First-principles data

Crystal & System & Functional & Remark & Result \\
\hline
non-crystalline In–Ga–Zn oxide with [In]:[Ga]:[Zn] = 2:3:1 & O atom (bonded to 1 In and 2 Ga; 1.50 Å from the defect) at interstitial H (charge -1; as a hydroxyl; nearest metals Ga at 2.3 Å, Ga at 2.4 Å, In at 2.7 Å, In at 2.8 Å and In at 3.0 Å) & r2SCAN & such values missed their lab check; a learned potential made the glass; metals trap two of the electrons, and in HSE06 such forms are almost never as stable as charge +1; includes a lasting rearrangement of the glass & electric quadrupole coupling constant C_Q of the O-17 nucleus 4.31 MHz; η$_{Q}$ 0.61 \\
amorphous indium zinc oxide with an atomic In:Zn ratio of 1:3 & O atom (neighbours Zn at 1.94 Å (which has 3 O), Zn at 2.01 Å (4 O), Zn at 2.02 Å (4 O), Zn at 2.15 Å (4 O); 1.52 Å from the defect) at an O vacancy (charge +2; the missing O was bonded to 4 Zn; nearest metals Zn at 1.8 Å, Zn at 1.9 Å, Zn at 2.0 Å, Zn at 2.1 Å and Zn at 3.0 Å) & r2SCAN with a full core hole & such values missed their lab check; a learned potential made the glass & O K-edge XANES onset shift (same atom, with defect minus without) -0.14 eV; O K-edge NEXAFS centroid shift referenced to the same atom without the defect -0.31 eV \\
wurtzite GaN & Al incorporated on the Ga sublattice neighboring B incorporated on the Ga sublattice ($\mathrm{Al_{Ga}}$–$\mathrm{B_{Ga}}$), charge +1, spin 1/2, about Cs symmetry, nucleus: Al with 4 N at 1.88 to 1.89 Å, part of the defect, 1.89 Å from the atom with the most spin & r2SCAN on HSE06 geometries & - & ²⁷Al nuclear quadrupole coupling constant (NQCC) 3.90 MHz; Voronoi spin population of the atom -0.003 electrons \\
amorphous Ga-Zn oxide (Ga:Zn = 2:1) & O atom (neighbours Ga at 1.83 Å (which has 3 O), Zn at 1.90 Å (3 O), Zn at 1.92 Å (4 O); 2.26 Å from the defect) at an O vacancy holding one H (charge 0; as H on metal; the missing O was bonded to 2 Ga and 1 Zn; nearest metals Ga at 1.7 Å, Ga at 1.9 Å, Zn at 2.0 Å, Zn at 3.1 Å and Ga at 3.3 Å) & HSE06 on r2SCAN geometries & a learned potential made the glass; it may ionize in a larger cell; this form is never the stable one in HSE06 & N$_{s}$↑ − N$_{s}$↓ in the atom's PAW sphere 0.004 electrons; l = 1 projected spin population in the atom's PAW augmentation sphere 0.041 electrons \\
the gas-phase dissociation TaCl3(OEt) → TaCl2(OEt) + Cl & - & CCSD(T)//ωB97X-D3(BJ) & not checked against measurements & bond cleavage energy at 0 K 4.13 eV \\
diamond (C) & O at a substitutional site neighboring a vacancy ($\mathrm{O_{C}}$–$\mathrm{v_{C}}$), spin magnetic moments of 1 and 2 μB in charge states +1 and 0, respectively & r2SCAN & may be a broken-symmetry spin state; such values missed their lab check & FWHM at 0 K of the luminescence from electron capture by a centre of charge +1 0.20 eV; emission linewidth at 0 K for hole capture by the 0 charge state 0.23 eV \\
diamond cubic Si & Ge at a substitutional site neighboring Te at a substitutional site ($\mathrm{Ge_{Si}}$–$\mathrm{Te_{Si}}$), charge +1, spin 1/2, about C3v symmetry, nucleus: Si with 4 Si at 2.35 to 2.36 Å, 3.61 Å from the atom with the most spin, mean of 3 alike & HSE06 & probably depends on the cell's size; sensitive to the k-mesh; the isotropic part lacks core polarization & eigenvalue of A(²⁹Si) closest to zero -4.94 MHz; ²⁹Si A-tensor principal component of second-largest magnitude -5.51 MHz; ²⁹Si A-tensor eigenvalue of greatest magnitude -6.01 MHz \\
I in place of one Ti atom 2.2 Å below the TiN(100) surface & - & rev-vdW-DF2 & run without spin, though it may be magnetic; metastable, as the impurity lies over 1 eV lower away from the site & vertical position of I above the clean surface's outermost atoms -2.43 Å; I offset from the lattice site 0.62 Å; I–N NN distance 2.09 Å; I–Ti NN distance 2.58 Å; I Bader charge 0.69 e; maximum host-atom displacement 0.75 Å \\